Simulation summary

| Formula | Symmetry | Case | Theory | Remark | Formation enthalpy [eV/atom] |
|---|---|---|---|---|---|
| I6Mg2V | P-31m, trigonal | two-dimensional (2D) nanosheet, 1L | PET-OMat-S+D3(BJ) (machine-learned potential) | - | -1.09 |
| HgMgP4PbSi | I-4, tetragonal | - | GGA-PBEsol | - | -0.10 |
| BiSb3Ti4 | R3, rhombohedral | - | DFT-LDA | doubtful: it includes the strain energy of another functional's geometry | -0.46 |
| CaIrO4 | P2_1/c, monoclinic | - | MACE-MPA-0 (machine-learned potential) | - | -1.60 |
| CdHg2Se3 | Cc, monoclinic | - | r2SCAN+SOC | doubtful: it includes the strain energy of another functional's geometry | -0.44 |
| NO3Sr2Ta | Cmcm, orthorhombic | - | r2SCAN+D3(BJ) | - | -2.85 |
| Ba2HgP2 | Cmc2_1, orthorhombic | - | TPSS | doubtful: it includes the strain energy of another functional's geometry | -0.90 |
| Cu2HgS2Se2Sn | Fmm2, orthorhombic | - | MACE-MPA-0 (machine-learned potential) | - | -0.29 |
| BiSbSc2Te6 | Pm, monoclinic | two-dimensional (2D) nanosheet, 1L | r2SCAN+rVV10 | doubtful: it includes the strain energy of another functional's geometry | -0.73 |
| Al5Co2Ti4 | P2/m, monoclinic | - | GGA-PBEsol | - | -0.44 |
| In3Ga2As2Sb3 | C2 | - | SevenNet-l3i5+D3(BJ) (machine-learned potential) | - | -0.13 |
| In2AlGaSe3Te | Pm | - | HSE06+D3(BJ) | - | -0.58 |